Calculated properties

According to r2SCAN+rVV10, tetragonal Rh₃In (I4/mmm, No. 139) has a volume of 15.0 Å³ per atom.